First-principles data

We ran r2SCAN on cubic ZrPdCuIn in F4̄3m and found that its bulk modulus K is 141 GPa. When ScTi2As in Cmcm is calculated with r2SCAN+D3(BJ), the density of states N(E) averaged over approximately EF ± 0.2 eV is 0.626 states/eV per atom, the degree of spin polarisation around EF is -8.01 % and the maximum atom-resolved spin moment is 0.506 Bohr magnetons. When monoclinic calcium sulfite in P2₁/c is calculated with MACE-MPA-0 (machine-learned potential), the Voigt–Reuss–Hill shear modulus is 31.71 GPa, the polycrystalline Young's modulus (Hill) is 81.60 GPa, the ν (Hill average) is 0.287, the aggregate compressional wave velocity VP is 6.111 km/s, the S-wave velocity of the polycrystalline material is 3.341 km/s and the Debye temperature from elastic wave velocities is 459.7 K. We ran SevenNet-l3i5 (machine-learned potential) on orthorhombic PtCo₅Al₆ in Cmmm and found that its Voigt–Reuss–Hill shear modulus is 67.16 GPa, its polycrystalline Young's modulus (Hill) is 179.9 GPa, its ν (Hill average) is 0.340, its aggregate compressional wave velocity VP is 6.097 km/s, its S-wave velocity of the polycrystalline material is 3.006 km/s and its Debye temperature from elastic wave velocities is 437.3 K.